Simulation summary

ScGa2AlO6 (R3) (R3-type order, 50% pairs of dissimilar atoms) was studied in SevenNet-l3i5 (machine-learned potential), where its energy relative to the R3 ordering with 46% unlike pairs equals -4.065 meV/atom.

TlPbI3 (Cmcm) was studied in DFT-r2SCAN, where its formation energy from the elements equals -0.9 eV per atom.

Within DFT-r2SCAN, Zr2Cd (I4/mmm) is found to have a theoretical bandgap energy of 0.0 eV.

Within DFT-PBEsol, a free-standing 2D crystal of W2MoTe6 is found to have an average nearest-neighbor distance of 2.712 Å, a thickness t measured between outermost atomic centres of 3.623 Å, a unit-cell edge length a of 3.500 Å, a b of 18.19 Å and an average of the 3 shortest interatomic distances from the Te site of 2.713 Å.